First-principles data

formula; space group; system; functional; remark; surface energy [J/m2]
LaMgNi₂; Pmma, No. 51; (001) facet, no spin; PBEsol; -; 0.72
ZrOsSi; Pnma, No. 62; (100) facet; r2SCAN; -; 2.44
MnCo₂Ga₃; P4/mmm, No. 123; (103) facet; r2SCAN; -; 1.35
Ti3SbH; Pm-3m; (211) surface; PBEsol; -; 1.73
LiUF5; I41/a; (211) surface; r2SCAN+rVV10; -; 0.70
Pb₃Ge; P-4m2, No. 115; (111) facet; r2SCAN+rVV10; perhaps lowered by a distortion; 0.43
BaMgBiF; P4/nmm, No. 129; (102) facet; r2SCAN+rVV10; -; 0.55
Ag₂CuSbSe₄; I-42m, No. 121; (111) facet; r2SCAN+rVV10; -; 0.40
Hf₃TaGa₂; Fmm2, No. 42; (100) facet; r2SCAN; -; 2.24
half-Heusler YPdSb; F-43m; (310) surface; r2SCAN; -; 1.24
LaPS; Pnma; (100) surface; r2SCAN+rVV10; -; 0.85
Ca₂HfO₄; Pbca, No. 61; (010) facet; r2SCAN; -; 1.20